Computed values

At the DFT-LDA level, NaAg3Li4S4 (P-43m) ((001) in-plane biaxial strain of +2%) shows a calculated band gap of 1.0 eV.